Y₂RhIrAl in Imm2, No. 44 | PBEsol with spin–orbit coupling | plasma energy (a) 4.3 eV | plasma energy (b) 2.3 eV | plasma energy (c) 2.0 eV